trigonal Li₁₈Si₃Ge₅ in P3m1, no. 156
functional: r²SCAN
remark: doubtful: it includes the strain energy of another functional's geometry
alloy formation enthalpy from the P63/mmc parent compounds Li₉Ge₄ and Li₉Si₄: 2.462 meV atom⁻¹

Sr2PdO3, (001) film, about 13 Å thick
functional: rev-vdW-DF2
VBM depth below vacuum: 3.13 eV

trigonal Zn₃S₂Se in P3m1, no. 156, neutral vacant selenium site (site 2 of 2), 36-atom supercell, elemental reference states
functional: GGA-PBEsol
defect formation enthalpy ΔH_f: 3.26 eV

Hf3ZrS4Se4 in P3m1, Cl substituting for S (next to 3 Hf), 1 in 12
functional: optB88-vdW
theoretical largest energy gap near the Fermi level: 0.623 eV
theoretical electronic gap between occupied and empty levels: 0.000 eV